First-principles data

DFT-LDA gives BaCu2Si (Pmmn) a N(E) within ~0.4 eV of EF of 0.431 states/eV per atom.
GAM predicts that the (10-10) surface of FeCo3Ni8 (P-31m) (3.7 Å film) has a workfunction of 4.32 eV.